Formula; Theory; Remark; Activation barrier from the separately adsorbed reactants [eV]
MoOCl3* + Zn* → MoOCl2* + ZnCl* step on the (110) surface of Mo; r2SCAN+rVV10//rev-vdW-DF2; "the same calculation in rev-vdW-DF2 missed its lab check; only an estimate, as no saddle converged"; 0.74
cyclo[C(CHCH3)CHCHCHCH](ads) + O(ads) → cyclo[C(CHCH2)CHCHCHCH](ads) + OH(ads) on Ru(10-11); r2SCAN+rVV10//rev-vdW-DF2; the same calculation in rev-vdW-DF2 missed its lab check; 1.25
reaction Rh(EtCp)(CO)2* + O* → Rh(CO)2* + cyclo[C(CH2CH3)(O)CHCHCHCH]* on Rh(111); RPBE//rev-vdW-DF2; "the saddle is only one stage's, and another may be higher; DFT didn't follow the whole path"; 2.42